Simulation summary

With vdW-DF3-opt1, we obtain for the (100) surface plane of MoPd2 (Cmcm, orthorhombic) (16.4 Å film) (remark: doubtful: it includes the strain energy of another functional's geometry) a surface energy σ of 2.56 J/m².